DFT results

1. SrIrNiBiSb (space group P4/nmm): PBEsol N(E) within ~0.2 eV of E_F 0.696 states/eV per atom
2. Ta₂Mo₅Co (space group Pmmm): r2SCAN+rVV10 N(E) within ~0.2 eV of E_F 0.503 states/eV per atom, spin polarisation in the vicinity of the Fermi level 4.14 %, largest on-site spin moment 1.653 μB
3. Mg₂Hg₂S₃Se (space group R3̄m): WC N(E) within ~0.2 eV of E_F 0.223 states/eV per atom
4. Ti2Fe2In (space group P4/mbm): PBEsol N(E) within ~0.2 eV of E_F 0.900 states/eV per atom, spin polarisation in the vicinity of the Fermi level -18.35 %, largest on-site spin moment 1.524 μB
5. CoPtPdSi₃ (space group P4mm): PBEsol N(E) within ~0.2 eV of E_F 0.522 states/eV per atom
6. inverse Heusler Mn2CoGe (space group F-43m), -2.25% biaxial strain in the (001) plane, other dimensions held: PBEsol+SOC N(E) within ~0.2 eV of E_F 0.798 states/eV per atom, largest on-site spin moment 2.523 μB, max. abs. orbital moment on a single atom 0.022 μB
7. ZrCo₂Zn (space group Fm3̄m): rev-vdW-DF2+SOC N(E) within ~0.2 eV of E_F 0.347 states/eV per atom
8. Ag₃Ga₂ (space group C2/m): r²SCAN N(E) within ~0.2 eV of E_F 0.251 states/eV per atom
9. SrZnGa₂ (space group Cmcm): PBEsol N(E) within ~0.2 eV of E_F 0.344 states/eV per atom
10. Ti₂MnPt₂CuIn₂ (space group P4̄m2): PBEsol N(E) within ~0.2 eV of E_F 0.789 states/eV per atom, spin polarisation in the vicinity of the Fermi level -16.21 %, G_Hill 30.50 GPa, polycrystalline Young's modulus (Hill) 84.41 GPa, elastic constant C11 202.4 GPa, elastic constant C12 41.01 GPa
11. Cd₃SbBr₃ (space group Pm3̄m), -3.6% biaxial strain in the (111) plane: WC N(E) within ~0.2 eV of E_F 0.171 states/eV per atom, total energy per atom referenced to zero strain 14.32 meV atom⁻¹, average in-plane normal stress (+ tensile, − compressive) -2.308 GPa
12. Co₂AuCu₂In (space group P3m1): PBEsol N(E) within ~0.2 eV of E_F 1.036 states/eV per atom, spin polarisation in the vicinity of the Fermi level -62.55 %, largest on-site spin moment 1.173 μB